## SnMoSe₃Te (space group Pm), two-dimensional crystal, layer count 1
DFT-LDA results
remark: doubtful: it includes the strain energy of another functional's geometry
heat of formation: -0.1 eV/atom

## Ba₄CuAgAu₂O₈ (space group I4/mmm)
GAM results
heat of formation: -1.2 eV/atom